First-principles data

Calculations on a nanosheet of ordered MoS1.5Se0.5 (space group C2/m) (layer count 2) with PBE+D3(BJ) yield a mean distance to the nearest neighbour of 2.421 Å, a height between the outermost atoms of 9.453 Å and a mean spacing of the layers of 6.260 Å.
Calculations on the (100) surface of W3GeSi5 (space group Fmm2) (4.6 Å film) with PBEsol yield a mean distance to the nearest neighbour of 2.540 Å, a distance between the film's outermost nuclei of 3.101 Å and a shortest distance between two atoms of 2.513 Å.
With PBE, we obtain for the (110) facet of NbW2CrP2 (space group P4mm) (film thickness 6.8 Å) (remark: doubtful) a mean distance to the nearest neighbour of 2.425 Å, a distance between the film's outermost nuclei of 5.553 Å and a shortest distance between two atoms of 2.323 Å.
Calculations on the (11-20) surface of ZnSiN2 (space group R3m) (6.2 Å film) with PBE yield a mean distance to the nearest neighbour of 1.759 Å, a distance between the film's outermost nuclei of 5.323 Å and a shortest distance between two atoms of 1.646 Å.
With PBEsol, we obtain for the (11-20) facet of PbSnSTe (space group R3m) (film thickness 8.6 Å) a mean distance to the nearest neighbour of 2.744 Å, a distance between the film's outermost nuclei of 6.628 Å and a shortest distance between two atoms of 2.624 Å.
Calculations on the (110) surface of CoAu (space group P4/mmm) (7.8 Å film) with PBE yield a mean distance to the nearest neighbour of 2.575 Å, a distance between the film's outermost nuclei of 6.123 Å and a shortest distance between two atoms of 2.496 Å.
With PBE, we obtain for the (11-20) facet of Ti3NbAl2C2 (space group P3m1) (film thickness 4.6 Å) a mean distance to the nearest neighbour of 2.223 Å, a distance between the film's outermost nuclei of 3.006 Å and a shortest distance between two atoms of 2.013 Å.
With PBE, we obtain for a (010)-oriented film of Zr3RuW2Si3 (thickness ≈ 12 Å, indexed as {10-10} in the underlying hexagonal cell, C substituted for the outermost Si) a mean distance to the nearest neighbour of 2.408 Å, a height between the outermost atoms of 10.24 Å and a distance from a replaced site to the nearest atom of the rest of the film of 2.068 Å.
With PBE, we obtain for the (11-20) facet of PbAl2HfO6 (space group P-3m1) (film thickness 7.0 Å) a mean distance to the nearest neighbour of 1.909 Å, a distance between the film's outermost nuclei of 5.527 Å and a shortest distance between two atoms of 1.712 Å.
With PBEsol, we obtain for the (010) facet of ordered TaW0.5Mo0.5N2 (space group Cm) (film thickness 4.6 Å) a mean distance to the nearest neighbour of 1.986 Å, a distance between the film's outermost nuclei of 3.462 Å and a shortest distance between two atoms of 1.927 Å.
Calculations on the (010) surface of W3Mo2Si10 (space group Fmmm) (7.9 Å film) with PBE yield a mean distance to the nearest neighbour of 2.547 Å, a distance between the film's outermost nuclei of 6.362 Å and a shortest distance between two atoms of 2.531 Å.
Calculations on the (001) surface of BeO (space group P42/mnm) (4.0 Å film) with PBEsol yield a mean distance to the nearest neighbour of 1.577 Å, a distance between the film's outermost nuclei of 2.664 Å and a shortest distance between two atoms of 1.568 Å.
Calculations on the (100) surface of orthorhombic Cu2GeSe3 (space group Imm2) (6.0 Å film) with PBEsol yield a mean distance to the nearest neighbour of 2.345 Å, a distance between the film's outermost nuclei of 4.483 Å and a shortest distance between two atoms of 2.319 Å.
With PBE, we obtain for the (0001) facet of alpha-quartz SiO2 (space group P3_121) (film thickness 9.2 Å) a mean distance to the nearest neighbour of 1.599 Å, a distance between the film's outermost nuclei of 8.429 Å and a shortest distance between two atoms of 1.527 Å.
Calculations on the (100) surface of WMo (space group Cmmm) (4.7 Å film) with PBEsol yield a mean distance to the nearest neighbour of 2.645 Å, a distance between the film's outermost nuclei of 2.964 Å and a shortest distance between two atoms of 2.631 Å.
With PBE, we obtain for the (010) facet of HfVSi4 (space group Amm2) (film thickness 8.9 Å) a mean distance to the nearest neighbour of 2.490 Å, a distance between the film's outermost nuclei of 7.556 Å and a shortest distance between two atoms of 2.365 Å.